First-principles data

the reaction IrO(EtCp)* → Ir(EtCp)* + O* on Ir(100) by harmonic transition-state theory on rev-vdW-DF2 (remark: this method missed its lab check on barriers; an adsorbate's ring lies on the surface, and has nearly left its metal) → log10 of the rate constant of the forward reaction in s⁻¹ at 200 °C 6.7, log10 of the rate constant of the forward reaction in s⁻¹ at 300 °C 7.7, log10 of the rate constant of the forward reaction in s⁻¹ at 400 °C 8.4
the reaction RhCl(CO)2* → Rh(CO)2* + Cl* on Al/Rh-terminated RhAl(110) precovered with 15.8 Rh per nm², 1.01 nm² cell by harmonic transition-state theory on r2SCAN+rVV10//rev-vdW-DF2 (remark: the same calculation in rev-vdW-DF2 missed its lab check on clean surfaces' barriers; the surface itself rearranges; may be too fast, as any rise to the separated fragments isn't counted) → log10 of the rate constant of the forward reaction in s⁻¹ at 200 °C 12.2, log10 of the rate constant of the forward reaction in s⁻¹ at 300 °C 12.2, log10 of the rate constant of the forward reaction in s⁻¹ at 400 °C 12.2
the reaction Co(tmeda)Cl2* → CoCl2* + tmeda* on Si-terminated CoSi2(111) precovered with 8.1 Cl per nm², 1.49 nm² cell, tmeda: tetramethylethylenediamine by harmonic transition-state theory on r2SCAN+rVV10//rev-vdW-DF2 (remark: the same calculation in rev-vdW-DF2 missed its lab check on clean surfaces' barriers; the surface itself rearranges; only an estimate, as no saddle converged; may be too fast, as any rise to the separated fragments isn't counted) → log10 of the rate constant of the forward reaction in s⁻¹ at 200 °C -9.6, log10 of the rate constant of the forward reaction in s⁻¹ at 300 °C -5.2, log10 of the rate constant of the forward reaction in s⁻¹ at 400 °C -2.1, log10 of the probability of reaction per impinging gas molecule at 300 °C, provided the layer does not block it -16.2
reaction Pt(MeCp)(CH3)3* + O* → Pt(CH3)3* + cyclo[C(CH3)(O)CHCHCHCH]* on Pt(111) by harmonic transition-state theory on r2SCAN+rVV10//rev-vdW-DF2 (remark: the same calculation in rev-vdW-DF2 missed its lab check on barriers; only an estimate, as no saddle converged) → log10 of the site-normalized forward rate constant in s⁻¹ at unit coverages, 200 °C 4.8, log10 of the site-normalized forward rate constant in s⁻¹ at unit coverages, 300 °C 6.2, log10 of the site-normalized forward rate constant in s⁻¹ at unit coverages, 400 °C 7.2, log10 of the reverse rate constant in s⁻¹ at 300 °C, per site at unit coverages -12.4
elementary step SiHF* → SiH* + F* on the Si-terminated (210) surface of HfSi (cell with b < c < a) by harmonic transition-state theory on rev-vdW-DF2 (remark: this method missed its lab check on barriers) → log10 of the rate constant of the forward reaction in s⁻¹ at 200 °C 11.4, log10 of the rate constant of the forward reaction in s⁻¹ at 300 °C 11.7, log10 of the rate constant of the forward reaction in s⁻¹ at 400 °C 11.9, log10 of the reverse rate constant in s⁻¹ at 300 °C, per site at unit coverages 9.3
the reaction MoO2I* → MoO2* + I* on Mo/Si-terminated tetragonal MoSi2(110) by harmonic transition-state theory on r2SCAN+rVV10//rev-vdW-DF2 (remark: the same calculation in rev-vdW-DF2 missed its lab check on barriers; the saddle has no imaginary mode on a rigid slab) → log10 of the rate constant of the forward reaction in s⁻¹ at 200 °C 7.8, log10 of the rate constant of the forward reaction in s⁻¹ at 300 °C 8.6, log10 of the rate constant of the forward reaction in s⁻¹ at 400 °C 9.1, log10 of the reverse rate constant in s⁻¹ at 300 °C, per site at unit coverages 9.8
elementary step *WCl5 + *AlH3Cl → *WHCl5 + *AlH2Cl on the W(110) surface by harmonic transition-state theory on r2SCAN+rVV10//rev-vdW-DF2 (remark: the same calculation in rev-vdW-DF2 missed its lab check on barriers; the path's real top is probably higher; only an estimate, as no saddle converged) → log10 of the site-normalized forward rate constant in s⁻¹ at unit coverages, 200 °C 1.9, log10 of the site-normalized forward rate constant in s⁻¹ at unit coverages, 300 °C 3.6, log10 of the site-normalized forward rate constant in s⁻¹ at unit coverages, 400 °C 4.9
reaction NiCp(NO)* → Ni(cyclo[CCHCHCHCH])(NO)* + H* on Ni-terminated δ-Ni2Si(100) (axes b < a < c) precovered with 5.7 CH3 per nm², 1.05 nm² cell by harmonic transition-state theory on RPBE//rev-vdW-DF2 (remark: the layer rearranges into a higher form than its reference, and a lower one may exist; may be too fast, as any rise to the separated fragments isn't counted; the reactant is unbound in this method, so this means little) → log10 of the rate constant of the forward reaction in s⁻¹ at 200 °C 3.3, log10 of the rate constant of the forward reaction in s⁻¹ at 300 °C 5.1, log10 of the rate constant of the forward reaction in s⁻¹ at 400 °C 6.5
dissociation of adsorbed cyclo[C(CH3)CH2CH2CH2CH] into cyclo[C(CH3)CH2CH2CHCH]* and H* on Hf/N-terminated HfN(100) by harmonic transition-state theory on optB88-vdW//rev-vdW-DF2 (remark: the same calculation in rev-vdW-DF2 missed its lab check on barriers) → log10 of the rate constant of the forward reaction in s⁻¹ at 200 °C 5.5, log10 of the rate constant of the forward reaction in s⁻¹ at 300 °C 6.8, log10 of the rate constant of the forward reaction in s⁻¹ at 400 °C 7.8, log10 of the reverse rate constant in s⁻¹ at 300 °C, per site at unit coverages 3.2, log10 of the fraction of gas-phase collisions with the surface that lead to reaction at 300 °C -0.3
splitting of surface-bound C2H4 into 2 surface-bound CH2 fragments on aluminum-terminated NiAl(100) by harmonic transition-state theory on r2SCAN+rVV10//rev-vdW-DF2 (remark: the same calculation in rev-vdW-DF2 missed its lab check on barriers) → log10 of the rate constant of the forward reaction in s⁻¹ at 200 °C -3.7, log10 of the rate constant of the forward reaction in s⁻¹ at 300 °C -0.7, log10 of the rate constant of the forward reaction in s⁻¹ at 400 °C 1.4, log10 of the reverse rate constant in s⁻¹ at 300 °C, per site at unit coverages -4.8, log10 of the fraction of gas-phase collisions with the surface that lead to reaction at 300 °C -0.7
reaction SiCl4* → SiCl3* + Cl* on Si-terminated Mo3Si(110) precovered with 3.7 PF3 per nm², 1.35 nm² cell by harmonic transition-state theory on optB88-vdW//rev-vdW-DF2 (remark: the same calculation in rev-vdW-DF2 missed its lab check on clean surfaces' barriers; a lower path may have been missed; DFT didn't follow the whole path; may be too fast, as any rise to the separated fragments isn't counted) → log10 of the rate constant of the forward reaction in s⁻¹ at 200 °C 2.8, log10 of the rate constant of the forward reaction in s⁻¹ at 300 °C 4.4, log10 of the rate constant of the forward reaction in s⁻¹ at 400 °C 5.5, log10 of the probability of reaction per impinging gas molecule at 300 °C, provided the layer does not block it -5.6
the reaction Pt(CH2CHCH2)2* → Pt(CH2CHCH2)(CH2CHCH)* + H* on Si-terminated PtSi(011) (axes b < a < c) precovered with 5.7 I per nm², 1.58 nm² cell by harmonic transition-state theory on rev-vdW-DF2 (remark: this method missed its lab check on clean surfaces' barriers; the surface itself rearranges; the layer rearranges into a higher form than its reference, and a lower one may exist; an adsorbed state may be short-lived; only an estimate, as no saddle converged; may be too fast, as any rise to the separated fragments isn't counted) → log10 of the rate constant of the forward reaction in s⁻¹ at 200 °C 3.6, log10 of the rate constant of the forward reaction in s⁻¹ at 300 °C 5.3, log10 of the rate constant of the forward reaction in s⁻¹ at 400 °C 6.5
reaction Zr(N(CH3)2)3* → Zr(N(CH3)2)2* + N(CH3)2* on Al-terminated D023-ZrAl3(110) by harmonic transition-state theory on rev-vdW-DF2 (remark: this method missed its lab check on barriers) → log10 of the rate constant of the forward reaction in s⁻¹ at 200 °C 2.6, log10 of the rate constant of the forward reaction in s⁻¹ at 300 °C 4.4, log10 of the rate constant of the forward reaction in s⁻¹ at 400 °C 5.6, log10 of the reverse rate constant in s⁻¹ at 300 °C, per site at unit coverages -0.2
reaction Al(CH3)2Cl* → Al(CH3)Cl* + CH3* on Al-terminated γ-TiAl(110) precovered with 6.6 I per nm², 1.37 nm² cell by harmonic transition-state theory on r2SCAN+rVV10//rev-vdW-DF2 (remark: the same calculation in rev-vdW-DF2 missed its lab check on clean surfaces' barriers; the surface itself rearranges; the layer rearranges into a higher form than its reference, and a lower one may exist; an adsorbed state may be short-lived; the saddle has no imaginary mode on a rigid slab; may include a further rebuilding of the surface; the slab's lower magnetic state isn't used; may be too fast, as any rise to the separated fragments isn't counted) → log10 of the rate constant of the forward reaction in s⁻¹ at 200 °C -7.6, log10 of the rate constant of the forward reaction in s⁻¹ at 300 °C -4.5, log10 of the rate constant of the forward reaction in s⁻¹ at 400 °C -2.2
reaction MoO2(acac)2* → MoO(acac)2* + O* on Mo(110) precovered with 4.6 NH per nm², 1.75 nm² cell, acac: acetylacetonate by harmonic transition-state theory on rev-vdW-DF2 (remark: this method missed its lab check on clean surfaces' barriers; the barrier may be too high, as the path starts above the reactants' lowest state; the layer rearranges into a higher form than its reference, and a lower one may exist; may be too fast, as any rise to the separated fragments isn't counted) → log10 of the rate constant of the forward reaction in s⁻¹ at 200 °C 7.2, log10 of the rate constant of the forward reaction in s⁻¹ at 300 °C 8.3, log10 of the rate constant of the forward reaction in s⁻¹ at 400 °C 9.1, log10 of the probability of reaction per impinging gas molecule at 300 °C, provided the layer does not block it 0.0
reaction AlCpCl* → Al(Cp)* + Cl* on Al/Ru-terminated RuAl(110) by harmonic transition-state theory on r2SCAN+rVV10//rev-vdW-DF2 (remark: the same calculation in rev-vdW-DF2 missed its lab check on barriers; an adsorbate's ring lies on the surface, and has nearly left its metal; the slab's lower magnetic state isn't used) → log10 of the rate constant of the forward reaction in s⁻¹ at 200 °C 7.3, log10 of the rate constant of the forward reaction in s⁻¹ at 300 °C 8.1, log10 of the rate constant of the forward reaction in s⁻¹ at 400 °C 8.7, log10 of the reverse rate constant in s⁻¹ at 300 °C, per site at unit coverages 12.5
the reaction SiH2I2* → SiH2I* + I* on Si-terminated MnP-type RhSi(011) (axes b < a < c) precovered with 12.6 Si per nm², 1.58 nm² cell by harmonic transition-state theory on rev-vdW-DF2 (remark: this method missed its lab check on clean surfaces' barriers; the search may have missed a lower arrangement of the layer) → log10 of the rate constant of the forward reaction in s⁻¹ at 200 °C 9.8, log10 of the rate constant of the forward reaction in s⁻¹ at 300 °C 10.3, log10 of the rate constant of the forward reaction in s⁻¹ at 400 °C 10.6, log10 of the reverse rate constant in s⁻¹ at 300 °C, per site at unit coverages 1.6, log10 of the fraction of gas-phase collisions with the surface that lead to reaction at 300 °C -1.2
reaction Ni(CH3C(O)CHC(CH2)O)(acac)* → Ni(acac)* + CH3C(O)CHC(CH2)O* on Si-terminated NiSi2(111), acac: acetylacetonate by harmonic transition-state theory on rev-vdW-DF2 (remark: this method missed its lab check on barriers; the barrier may be far too high, as the path may not begin at the reactant's lowest pose) → log10 of the rate constant of the forward reaction in s⁻¹ at 200 °C 8.7, log10 of the rate constant of the forward reaction in s⁻¹ at 300 °C 9.6, log10 of the rate constant of the forward reaction in s⁻¹ at 400 °C 10.3, log10 of the reverse rate constant in s⁻¹ at 300 °C, per site at unit coverages 3.6
reaction C5H6* → C5H5* + H* on the Rh(100) surface by harmonic transition-state theory on rev-vdW-DF2 (remark: this method missed its lab check on barriers) → log10 of the rate constant of the forward reaction in s⁻¹ at 200 °C 12.1, log10 of the rate constant of the forward reaction in s⁻¹ at 300 °C 12.3, log10 of the rate constant of the forward reaction in s⁻¹ at 400 °C 12.4, log10 of the reverse rate constant in s⁻¹ at 300 °C, per site at unit coverages 4.4, log10 of the fraction of gas-phase collisions with the surface that lead to reaction at 300 °C 0.0
Mo(NH)(PF3)4* dissociation to Mo(NH)(PF3)3* + PF3* on β-Mo2N(001) (Mo/N termination) by harmonic transition-state theory on rev-vdW-DF2 (remark: this method missed its lab check on barriers; a bond is so stretched that an adsorbate may be little more than its pieces; further bonds break past the saddle) → log10 of the rate constant of the forward reaction in s⁻¹ at 200 °C 12.9, log10 of the rate constant of the forward reaction in s⁻¹ at 300 °C 12.8, log10 of the rate constant of the forward reaction in s⁻¹ at 400 °C 12.8
CH4* → CH3* + H* on Al/Co-terminated CoAl(110) with 7.7 CH3/nm² preadsorbed, 0.91 nm² cell by harmonic transition-state theory on optB88-vdW//rev-vdW-DF2 (remark: the same calculation in rev-vdW-DF2 missed its lab check on clean surfaces' barriers; the barrier may be too high, as the path starts above the reactants' lowest state; the program warned about an electronic state) → log10 of the rate constant of the forward reaction in s⁻¹ at 200 °C -4.9, log10 of the rate constant of the forward reaction in s⁻¹ at 300 °C -2.4, log10 of the rate constant of the forward reaction in s⁻¹ at 400 °C -0.6, log10 of the probability of reaction per impinging gas molecule at 300 °C, provided the layer does not block it -13.3
reaction Ni(tmeda)Cl2* + Al(N(CH3)2)2* → Ni(tmeda)Cl* + Al(N(CH3)2)2Cl* on Al-terminated Ni2Al3(10-11), tmeda: tetramethylethylenediamine by harmonic transition-state theory on r2SCAN+rVV10//rev-vdW-DF2 (remark: the same calculation in rev-vdW-DF2 missed its lab check on barriers) → log10 of the site-normalized forward rate constant in s⁻¹ at unit coverages, 200 °C 7.1, log10 of the site-normalized forward rate constant in s⁻¹ at unit coverages, 300 °C 8.4, log10 of the site-normalized forward rate constant in s⁻¹ at unit coverages, 400 °C 9.2, log10 of the reverse rate constant in s⁻¹ at 300 °C, per site at unit coverages 0.4
the reaction SiH2I2* → SiHI2* + H* on Co/Si-terminated CoSi(100) precovered with 20.5 Co per nm², 1.17 nm² cell by harmonic transition-state theory on r2SCAN+rVV10//rev-vdW-DF2 (remark: the same calculation in rev-vdW-DF2 missed its lab check on clean surfaces' barriers; the energy of spin polarization is rev-vdW-DF2's; an adsorbed state may be short-lived; it may split as it lands; the saddle is mainly another motion than the bond's breaking; the slab's lower magnetic state isn't used; further bonds break past the saddle) → log10 of the rate constant of the forward reaction in s⁻¹ at 200 °C 12.0, log10 of the rate constant of the forward reaction in s⁻¹ at 300 °C 12.1, log10 of the rate constant of the forward reaction in s⁻¹ at 400 °C 12.2
CH3CH(CH3)NH2* → CH3CH(CH3)NH* + H* on θ-CuAl2(101) (Al/Cu-terminated) by harmonic transition-state theory on optB88-vdW//rev-vdW-DF2 (remark: the same calculation in rev-vdW-DF2 missed its lab check on barriers) → log10 of the rate constant of the forward reaction in s⁻¹ at 200 °C 4.5, log10 of the rate constant of the forward reaction in s⁻¹ at 300 °C 6.0, log10 of the rate constant of the forward reaction in s⁻¹ at 400 °C 7.0, log10 of the reverse rate constant in s⁻¹ at 300 °C, per site at unit coverages 2.4, log10 of the fraction of gas-phase collisions with the surface that lead to reaction at 300 °C -1.1